First-principles data

half-Heusler ZrCoSb; r²SCAN; magnetization M: 0.0 Bohr magnetons per atom
As2 La1 Ni1 (P4/nmm), (1 0 1) surface, spin polarisation off; r2SCAN+rVV10; surface energy σ: 1.1 J m⁻²
alpha-bismuth oxide (P21/c); r²SCAN; average voltage vs. Li down to 1.5 V: 1.90 V; Li storage capacity down to 1.5 V: 345 mAh/g; relative volume change upon reaction with lithium down to 1.5 V: 73 %; share of the capacity that could be charge-compensated by complete reduction of bismuth: 100 %
Ce1 Cu2 Si2 (I4/mmm); r²SCAN; formation energy per atom: -0.6 eV/atom